second transition structure along the aqueous reaction pathway for F⁻-mediated Si–Ge scission in SiGe modeled as a SiH2F-GeH3 cluster, 3 further explicit waters, etchant at 1 mol/L, associative path; at this point: Si-O forms; ωB97M-V/SMD//B3LYP-D4; bond order (Wiberg) of the Si–Ge linkage to the departing fragment: 0.73; central Si atomic charge (IAO): 1.16 e; leaving-germanium IAO charge: -0.01 e; WBI(Si–O, forming): 0.17
first transition state in the aqueous cleavage of the Si-Ge bond of Si(GeH3)(OH)2-GeH3 (a cluster model of SiGe) by HF with acetic acid, 3 further explicit waters, etchant at 1 mol/L, its parts already together, associative path; at this point: Si-F forms and H transfer; ωB97M-V/SMD//B3LYP-D4; bond order (Wiberg) of the Si–Ge linkage to the departing fragment: 0.92; central Si atomic charge (IAO): 1.14 e; leaving-germanium IAO charge: 0.18 e; WBI(Si–F, forming): 0.17
first transition state in the aqueous oxidation of the Si-Ge bond of SiH2(OH)-GeH3 (a cluster model of SiGe) by HO2⁻, 3 further explicit waters, etchant at 1 mol/L, multistep oxidation; at this point: Si-O forms; ωB97M-V/SMD//B3LYP-D4; bond order (Wiberg) of the Si–Ge linkage to the departing fragment: 0.94; central Si atomic charge (IAO): 0.92 e; leaving-germanium IAO charge: 0.16 e; WBI(Si–O, forming): 0.12
the second intermediate in the aqueous cleavage of the Si-Ge bond of SiHF2-GeH3 (a cluster model of SiGe) by F⁻, 3 further explicit waters, etchant at 1 mol/L, associative path; at this point: adduct; ωB97M-V/SMD//B3LYP-D4; bond order (Wiberg) of the Si–Ge linkage to the departing fragment: 0.79; central Si atomic charge (IAO): 1.44 e; leaving-germanium IAO charge: 0.02 e; Si-O Wiberg bond order (new bond): 0.31
first intermediate in the cleavage of the Si–Ge bond of the SiGe cluster model SiF3-GeH3 by OH⁻ in water, 3 further explicit waters, etchant at 1 mol/L, associative path; at this point: adduct; ωB97M-V/SMD//B3LYP-D4; bond order (Wiberg) of the Si–Ge linkage to the departing fragment: 0.89; central Si atomic charge (IAO): 1.69 e; leaving-germanium IAO charge: 0.12 e; Si-O Wiberg bond order (new bond): 0.42
intermediate in the aqueous oxidation of the Si-Ge bond of Si(GeH3)(OH)2-GeH3 (a cluster model of SiGe) by H2O2 with HCl, 3 further explicit waters, etchant at 1 mol/L, its parts already together, multistep oxidation; at this point: adduct; ωB97M-V/SMD//B3LYP-D4; bond order (Wiberg) of the Si–Ge linkage to the departing fragment: 0.90; central Si atomic charge (IAO): 1.11 e; leaving-germanium IAO charge: 0.18 e
SiH(GeH3)(OH)-GeH3 in an aqueous medium, before any attack on the bond shown by the dash; ωB97M-V/SMD//B3LYP-D4; bond order (Wiberg) of the Si–Ge linkage to the departing fragment: 0.95; central Si atomic charge (IAO): 0.78 e; leaving-germanium IAO charge: 0.18 e; highest occupied molecular orbital (HOMO) energy: -9.087 eV; LUMO level (possibly a diffuse orbital): 0.900 eV
the first transition state in the aqueous cleavage of the Si-Ge bond of Si(OH)3-GeH3 (a cluster model of SiGe) by F⁻, 3 further explicit waters, etchant at 1 mol/L, associative path; at this point: Si-F forms; ωB97M-V/SMD//B3LYP-D4; bond order (Wiberg) of the Si–Ge linkage to the departing fragment: 0.85; central Si atomic charge (IAO): 1.58 e; leaving-germanium IAO charge: 0.10 e; WBI(Si–F, forming): 0.23
the first intermediate in the aqueous cleavage of the Si-Ge bond of Si(OH)3-GeH3 (a cluster model of SiGe) by water, 3 further explicit waters, in pure water, associative path; at this point: adduct; ωB97M-V/SMD//B3LYP-D4; bond order (Wiberg) of the Si–Ge linkage to the departing fragment: 0.86; central Si atomic charge (IAO): 1.55 e; leaving-germanium IAO charge: 0.11 e
first transition state in the aqueous oxidation of the Si-Ge bond of Si(OH)3-GeH3 (a cluster model of SiGe) by peracetic acid, 3 further explicit waters, etchant at 1 mol/L, multistep oxidation; at this point: Si-O forms and H transfer; ωB97M-V/SMD//B3LYP-D4; bond order (Wiberg) of the Si–Ge linkage to the departing fragment: 0.80; central Si atomic charge (IAO): 1.56 e; leaving-germanium IAO charge: 0.11 e; WBI(Si–O, forming): 0.44
transition state in the aqueous oxidation of the Si-Ge bond of SiH2(GeH3)-GeH3 (a cluster model of SiGe) by H2O2 with HCl, 3 further explicit waters, etchant at 1 mol/L, its parts already together, one-step oxidation; at this point: Si-O forms, Ge-O forms, Si-Ge breaks, O-O breaks and H transfer; ωB97M-V/SMD//B3LYP-D4; bond order (Wiberg) of the Si–Ge linkage to the departing fragment: 0.79; central Si atomic charge (IAO): 0.43 e; leaving-germanium IAO charge: 0.28 e; WBI(Si–O, forming): 0.25
the first transition state in the aqueous cleavage of the Si-Ge bond of SiH2(OH)-GeH3 (a cluster model of SiGe) by HF2⁻, 3 further explicit waters, etchant at 1 mol/L, associative path; at this point: Si-F forms and 2 H transfers; ωB97M-V/SMD//B3LYP-D4; bond order (Wiberg) of the Si–Ge linkage to the departing fragment: 0.95; central Si atomic charge (IAO): 0.90 e; leaving-germanium IAO charge: 0.17 e; WBI(Si–F, forming): 0.14
SiH(SiH3)2-GeH3 in an aqueous medium, before any attack on the bond shown by the dash; ωB97M-V/SMD//B3LYP-D4; bond order (Wiberg) of the Si–Ge linkage to the departing fragment: 0.99; central Si atomic charge (IAO): 0.04 e; leaving-germanium IAO charge: 0.25 e; highest occupied molecular orbital (HOMO) energy: -9.611 eV; LUMO level (possibly a diffuse orbital): 1.115 eV
TS2 (Si–Ge hydrolysis by H2O, SiGe model cluster SiHF2-GeH3, aqueous phase), 3 further explicit waters, in pure water, associative path; at this point: Si-Ge breaks and 2 H transfers; ωB97M-V/SMD//B3LYP-D4; bond order (Wiberg) of the Si–Ge linkage to the departing fragment: 0.19; central Si atomic charge (IAO): 1.74 e; leaving-germanium IAO charge: -0.38 e
second transition state in the aqueous cleavage of the Si-Ge bond of Si(GeH3)(OH)2-GeH3 (a cluster model of SiGe) by two HF, 3 further explicit waters, etchant at 1 mol/L, its parts already together, associative path; at this point: Si-Ge breaks; ωB97M-V/SMD//B3LYP-D4; bond order (Wiberg) of the Si–Ge linkage to the departing fragment: 0.19; central Si atomic charge (IAO): 1.53 e; leaving-germanium IAO charge: -0.36 e
second transition structure along the aqueous reaction pathway for F⁻-mediated Si–Ge scission in SiGe modeled as a Si(GeH3)(OH)2-GeH3 cluster, 3 further explicit waters, etchant at 1 mol/L, associative path; at this point: Si-Ge breaks; ωB97M-V/SMD//B3LYP-D4; bond order (Wiberg) of the Si–Ge linkage to the departing fragment: 0.38; central Si atomic charge (IAO): 1.48 e; leaving-germanium IAO charge: -0.26 e
second transition state in the aqueous cleavage of the Si-Ge bond of Si(OSiH3)2(GeH3)-GeH3 (a cluster model of SiGe under its native oxide) by HF2⁻, 3 further explicit waters, etchant at 1 mol/L, associative path; at this point: Si-Ge breaks; ωB97M-V/SMD//B3LYP-D4; bond order (Wiberg) of the Si–Ge linkage to the departing fragment: 0.36; central Si atomic charge (IAO): 1.45 e; leaving-germanium IAO charge: -0.24 e